{"compound": "Ta5Co", "space_group": "P2/m, no. 10", "method": "r2SCAN", "density of states within about 0.4 eV of the Fermi energy [states/eV per atom]": 0.732, "near-EF spin polarization [%]": -1.93, "largest local spin magnetic moment μ_spin [μB]": 1.435}
{"compound": "MoP", "space_group": "P3m1", "system": "Ge substituting for Mo, 1 in 18", "method": "HSE06", "density of states within about 0.4 eV of the Fermi energy [states/eV per atom]": 0.324}
{"compound": "Nb4WC2N3", "space_group": "P3m1", "method": "LDA", "density of states within about 0.4 eV of the Fermi energy [states/eV per atom]": 0.352}
{"compound": "delta-Al3Ni2", "system": "Sc-on-Al substitution (6-fold site), on 1 of 18 sublattice sites", "method": "PBEsol", "density of states within about 0.4 eV of the Fermi energy [states/eV per atom]": 0.307}
{"compound": "Mg2Si", "space_group": "P4/nmm", "method": "r2SCAN", "remark": "doubtful", "density of states within about 0.4 eV of the Fermi energy [states/eV per atom]": 0.228}
{"compound": "Mg14YMn", "space_group": "P-6m2, no. 187", "system": "Cd-on-Mg substitution (next to 12 Mg), on 1 of 42 sublattice sites", "method": "WC", "density of states within about 0.4 eV of the Fermi energy [states/eV per atom]": 0.551, "near-EF spin polarization [%]": -17.38, "total spin moment ms of the cell [μB]": 12.83, "largest local spin magnetic moment μ_spin [μB]": 4.085}
{"compound": "Sc2Mo2B3", "space_group": "P-1, no. 2", "method": "r2SCAN", "density of states within about 0.4 eV of the Fermi energy [states/eV per atom]": 0.445}
{"compound": "PuZn2", "space_group": "Fd-3m", "method": "r2SCAN", "density of states within about 0.4 eV of the Fermi energy [states/eV per atom]": 1.297, "near-EF spin polarization [%]": 53.06, "largest local spin magnetic moment μ_spin [μB]": 5.170}
{"compound": "Hf2Mn3Fe", "space_group": "R-3m, no. 166", "system": "neutral Mn on the Fe site, 24-site supercell", "method": "r2SCAN", "remark": "doubtful: the average over energy may be far from the value at the Fermi level itself, and can even change the other way", "density of states within about 0.4 eV of the Fermi energy [states/eV per atom]": 0.821}
{"compound": "Sr7In3O2", "space_group": "P2/m, no. 10", "system": "neutral Sr vacancy (site 4 of 4), 24-site supercell", "method": "PBEsol", "density of states within about 0.4 eV of the Fermi energy [states/eV per atom]": 0.532}
{"compound": "V15Pt", "space_group": "Pm-3m, no. 221", "system": "neutral vanadium vacancy (site 1 of 4), 32-site supercell", "method": "r2SCAN+SOC", "density of states within about 0.4 eV of the Fermi energy [states/eV per atom]": 1.191}
{"compound": "HfZrIrCo", "space_group": "F-43m, no. 216", "method": "HSE12s", "remark": "not the ground state", "density of states within about 0.4 eV of the Fermi energy [states/eV per atom]": 0.358, "near-EF spin polarization [%]": 48.30, "largest local spin magnetic moment μ_spin [μB]": 1.979}
{"compound": "ordered Zr0.5Ti0.5Se2", "space_group": "P2/m, no. 10", "system": "W-on-Zr substitution, on 1 of 4 sublattice sites", "method": "HSE06", "density of states within about 0.4 eV of the Fermi energy [states/eV per atom]": 0.269}
{"compound": "BaMn2Al9", "space_group": "P6/mmm, no. 191", "system": "Sn-on-Al substitution (2-fold site), with 5.56% tin", "method": "r2SCAN", "density of states within about 0.4 eV of the Fermi energy [states/eV per atom]": 0.333, "near-EF spin polarization [%]": -48.51, "total spin moment ms of the cell [μB]": 6.865, "largest local spin magnetic moment μ_spin [μB]": 1.995}
{"compound": "HfVMo14", "space_group": "Cmmm, no. 65", "method": "r2SCAN+D3(BJ)-ATM", "density of states within about 0.4 eV of the Fermi energy [states/eV per atom]": 0.529}
{"compound": "Ir3Pt2Pd", "space_group": "P-1, no. 2", "method": "HSE06", "density of states within about 0.4 eV of the Fermi energy [states/eV per atom]": 0.887}
{"compound": "Ca5Pd2Ge", "space_group": "Fmmm, no. 69", "method": "r2SCAN+SOC", "density of states within about 0.4 eV of the Fermi energy [states/eV per atom]": 0.499}
{"compound": "SrPt5Sb", "space_group": "P-1", "method": "v2-sregTM", "density of states within about 0.4 eV of the Fermi energy [states/eV per atom]": 0.625}
{"compound": "Hf2Nb2WC5", "space_group": "R3m, no. 160", "system": "neutral Nb vacancy (site 1 of 2), 40-site supercell", "method": "v2-sregTM", "density of states within about 0.4 eV of the Fermi energy [states/eV per atom]": 0.218}
{"compound": "T′-La4Ni3O8", "system": "Cl-on-Ni substitution (site 2 of 2), on 1 of 6 sublattice sites", "method": "AM05", "density of states within about 0.4 eV of the Fermi energy [states/eV per atom]": 0.613, "near-EF spin polarization [%]": -39.42, "total spin moment ms of the cell [μB]": 3.159, "largest local spin magnetic moment μ_spin [μB]": 1.063}
{"compound": "covellite CuS", "system": "P-on-S substitution (4-fold site), with 16.7% phosphorus", "method": "mBEEF", "density of states within about 0.4 eV of the Fermi energy [states/eV per atom]": 0.341}
{"compound": "TiTaCu", "space_group": "P4/nmm, no. 129", "system": "neutral Ti vacancy, 24-site supercell", "method": "PBEsol", "density of states within about 0.4 eV of the Fermi energy [states/eV per atom]": 0.907}
{"compound": "ScNi6P4", "space_group": "P-6m2, no. 187", "system": "neutral Ni on the P site (9-fold site), 33-site supercell", "method": "HSE06", "density of states within about 0.4 eV of the Fermi energy [states/eV per atom]": 0.296, "near-EF spin polarization [%]": -0.67, "total spin moment ms of the cell [μB]": 1.063, "largest local spin magnetic moment μ_spin [μB]": 0.955}
{"compound": "ordered Hf0.6Ti0.4N", "space_group": "I4/mmm, no. 139", "system": "neutral H interstitial, 50-site supercell", "method": "MS-PBEl", "density of states within about 0.4 eV of the Fermi energy [states/eV per atom]": 0.377}